DFT results

According to PBEsol, GeSi3(001) surface in P2/m, #10 (H-terminated 13.4 Å slab) has an ionization energy of 4.37 eV.
At the PBE level, the (100) surface of SnSi2Ge3 in I-4m2 (4.1 Å film, hydrogen-capped) shows an ionization energy of 4.67 eV.
According to r²SCAN, In4AlPAs4(11-20) surface in R3m, #160 (d_slab = 8.6 Å) has an ionization energy of 5.33 eV.
At the PBEsol level, Mg2CdZnO4(11-20) surface in P3m1, #156 (d_slab = 6.6 Å) shows an ionization energy of 5.78 eV.
According to HSE06@PBE, CdAs(010) surface in Pbca, #61 (d_slab = 3.9 Å) has an ionization energy of 4.96 eV.
At the PBE level, the (10-10) surface of Ga6AsP2Sb3 in P31m (18.7 Å film) shows an ionization energy of 4.42 eV.
At the HSE06+D3(BJ) level, MgZnO2(11-20) surface in P3m1, #156 (d_slab = 4.9 Å) shows an ionization energy of 6.78 eV.
According to r2SCAN+rVV10, KSbS2(001) surface in C2/c, #15 (d_slab = 8.9 Å) has an ionization energy of 4.85 eV.
At the PBE+D3(BJ) level, the (10-10) surface of Sr2MgH6 in P-3m1 (18.7 Å film) shows an ionization energy of 2.86 eV.
According to PBEsol, the (110) surface of chalcopyrite CuInS2 in I-42d (7.8 Å film) has an ionization energy of 5.14 eV. Measurements on CuInS2 (I-42d) find an ionisation energy of 5.05 eV.
At the PBE level, Al3P2As(100) surface in I-4m2, #119 (d_slab = 5.9 Å) shows an ionization energy of 5.49 eV.
According to LDA, a sheet of GeSiP2 in Cm (1 layer) has an ionization energy of 5.84 eV.